Computed values

PBEsol run on N4Nb3Ru [No. 164] finished: bulk modulus = 334 GPa